PBE0 run on rhombohedral CdCa₇Sr₂₄O₃₂ in R3m, nonmagnetic calculation finished: ΔEf = -2.8 eV per atom
the study of adsorption in HSE06+D4 (starting from r²SCAN's structures) run on hexagonal perovskite MgBa₃Sb₂O₉, (11-20)-oriented surface (remark: at this coverage) finished: ΔE_H* (HSE06+D4) = 0.328 eV
r²SCAN+rVV10 run on Ge2Te3 in P-31c finished: volume = 34 Å^3/atom
DFT-r2SCAN run on hexagonal ZrCs₂Ge₃O₉ in P6₃/m finished: density ρ = 4.73 g/cm^3, signed distance to the hull of all other phases (positive above) = -26 meV/atom, atomisation energy per atom = 5.28 eV per atom